Simulation summary

yttrium boride (YB$_{6}$) (space group Pm-3m); HISS; cell volume per atom 9.6 Å3/atom
Sc-V-Ga compound ScV$_{2}$Ga$_{4}$ (space group I4/mmm); AM05 (remark: doubtful: it includes the strain energy of another functional's geometry); formation enthalpy -0.47 eV/atom